First-principles data

At the LDA on r²SCAN+rVV10 geometries level, a shorted capacitor of wurtzite Al0.67Sc0.33N (0001) between Ti-ended TiN(111) electrodes (8 cation planes thick, ordered alloy with zigzag chains of the rarer cation, rock-salt TiN strained to fit the film, single domain, with 1/3 O added for each outermost cation at its top interface, polarized toward the top interface) (remark: not checked against measurements; the electrode is strained by up to 5.6%) shows a change in the top electron barrier on going from the stoichiometric to the off-stoichiometric interface of -0.21 eV.
At the TASK on r²SCAN+rVV10 geometries level, a ferroelectric o-phase (Pca21) Hf₀.₅Zr₀.₅O₂ (001) layer between two grounded N-terminated TiN (111) contacts (8 cation planes thick, ordered alloy, rock-salt TiN strained to fit the film, abrupt single-domain model, polarization counted from cubic fluorite, with 1/2 O added and 1/2 H added for each outermost cation at its top interface, polarized away from the top interface) (remark: not checked against measurements; an electrode reconstructed; an electrode reconstructed in the reference capacitor) shows a change in the top electron barrier on going from the stoichiometric to the off-stoichiometric interface of 0.59 eV.